[DFT (PBEsol)] Si in place of Cu at the metastable CSL interface of Al-terminated θ-CuAl2 (001) and N-terminated TaN (0001) in the WC structure type, one solute atom per 1.08 nm², with TaN strained 0.1% and -3.7% to fit a 3:15 surface-cell match at 15° rotation (remark: not checked against measurements; an idealized interface, with no sites tried inside the TaN; the clean interface may be only metastable; a lower structure may exist): energy of the solute at its most stable segregation site minus that on a substitutional site in bulk CuAl2 = -0.46 eV
[DFT (r2SCAN)] Ta-for-Al substitution at the (211) twin boundary in θ-CuAl2, Al substitutional site, 1.1 Å off the boundary plane, 1 solute/0.74 nm² (remark: not checked against measurements): segregation energy relative to a substitutional site in bulk CuAl2 (negative = favorable segregation) = -0.65 eV